[r2SCAN meta-GGA] LiSrTl4 [Cmcm]: density = 9.20 g/cm³, energy above competing phases = 15 meV/atom, cohesive energy = 2.24 eV/atom, states at Fermi level = 0.39 per eV per atom
[r2SCAN+rVV10] Cu2InBSe4 [I-4]: magnetic moment = 0.00 μB/atom
[r2SCAN meta-GGA] Ga3AlN4 [Pmn2_1]: formation energy = -0.90 eV/atom
[r2SCAN meta-GGA] Be2GeSiN4 [Pc]: volume = 8.8 Å³/atom